First-principles data

| Formula | Functional | Remark | Activation barrier from the adsorbed reactant [eV] | Energy of the transition state relative to the gas-phase reactant [eV] |
|---|---|---|---|---|
| surface reaction Al(C2H5)F2_ads → AlF2_ads + C2H5_ads at the Al/Ni-terminated (110) surface of NiAl | optB88-vdW//rev-vdW-DF2 | the same calculation in rev-vdW-DF2 missed its lab check | 0.84 | -1.06 |